DFT results

Dicobalt hexacarbonyl tert-butylacetylene adsorbed on clean TiN (100) facet (1.16 nm² of surface per supercell) was studied in r2SCAN+rVV10 (remark: the adsorbed molecule has a nearly broken bond), where its d_min(O_molecule–Ti_surface) equals 2.23 angstrom, its d_min(Co_molecule–Ti_surface) equals 2.92 angstrom, its max. intramolecular Co-Co elongation (adsorbed vs. gas phase) equals 29 % and its net molecular charge in the adsorbed state (Bader partitioning) equals -1.64 e.